{"compound": "β-RbCuC2", "system": "(110) surface plane, 6.3 Å film", "method": "optB88-vdW", "remark": "doubtful: it includes the strain energy of another functional's geometry", "surface energy γ [J m⁻²]": 0.3}
{"compound": "Sc2Co2Si", "space_group": "C2/c", "system": "(010) surface, 10.0 Å film", "method": "HSE06", "remark": "doubtful: it includes the strain energy of another functional's geometry", "surface energy γ [J m⁻²]": 1.8}
{"compound": "B2NP", "space_group": "P-4m2", "system": "(100) surface, 7.2 Å film", "method": "LDA", "remark": "doubtful: it includes the strain energy of another functional's geometry", "surface energy γ [J m⁻²]": 1.7}
{"compound": "CrMnAl2", "space_group": "P4mm, no. 99", "system": "(110) surface plane, 10.2 Å film", "method": "PBEsol", "surface energy γ [J m⁻²]": 2.1}
{"compound": "Y6GaAs2", "space_group": "P-62m", "system": "(10-10) surface, 13.6 Å film", "method": "HSE06", "remark": "doubtful: it includes the strain energy of another functional's geometry", "surface energy γ [J m⁻²]": 0.6}
{"compound": "Zr2Sn", "space_group": "P63/mmc, no. 194", "system": "(11-20) surface plane, 10.0 Å film", "method": "MS-B86bl", "remark": "doubtful: it includes the strain energy of another functional's geometry", "surface energy γ [J m⁻²]": 1.4}
{"compound": "Sc3Se2S", "space_group": "Immm, no. 71", "system": "(001) surface plane, 22.8 Å film", "method": "MACE-MPA-0 (machine-learned potential)", "surface energy γ [J m⁻²]": 0.6}
{"compound": "SrLaIr2Ga2", "space_group": "P-3m1", "system": "(11-20) surface, 4.3 Å film", "method": "vdW-DF-cx", "remark": "doubtful: it includes the strain energy of another functional's geometry", "surface energy γ [J m⁻²]": 1.2}
{"compound": "Ni3In4", "space_group": "C2/m, no. 12", "system": "(001) surface plane, 14.7 Å film", "method": "HSE06", "remark": "doubtful: it includes the strain energy of another functional's geometry", "surface energy γ [J m⁻²]": 1.0}
{"compound": "MgZr2Au3", "space_group": "P4/mmm", "system": "(101) surface, 11.9 Å film", "method": "vdW-DF3-opt2", "remark": "doubtful: it includes the strain energy of another functional's geometry", "surface energy γ [J m⁻²]": 1.7}
{"compound": "MnRhP", "space_group": "Pnma", "system": "(001) surface, 10.5 Å film", "method": "HSE06", "remark": "doubtful: it includes the strain energy of another functional's geometry", "surface energy γ [J m⁻²]": 1.4}
{"compound": "TiVWMn", "space_group": "F-43m", "system": "(110) surface, 4.2 Å film", "method": "MACE-MPA-0 (machine-learned potential)", "surface energy γ [J m⁻²]": 2.2}
{"compound": "LaRhGa", "space_group": "P63/mmc, no. 194", "system": "(11-20) surface plane, 4.4 Å film", "method": "r2SCAN+SOC", "remark": "doubtful: it includes the strain energy of another functional's geometry", "surface energy γ [J m⁻²]": 1.1}
{"compound": "Hf3Pd5", "space_group": "P4/mmm, no. 123", "system": "(110) surface plane, 7.2 Å film", "method": "MACE-MPA-0 (machine-learned potential)", "surface energy γ [J m⁻²]": 1.4}
{"compound": "VCu2", "space_group": "P6/mmm, no. 191", "system": "(10-10) surface plane, 7.2 Å film", "method": "optB86b-vdW", "remark": "doubtful: it includes the strain energy of another functional's geometry", "surface energy γ [J m⁻²]": 2.5}
{"compound": "CaRh2GaGe", "space_group": "P4/nmm", "system": "(100) surface, 8.3 Å film", "method": "PBEsol", "surface energy γ [J m⁻²]": 1.4}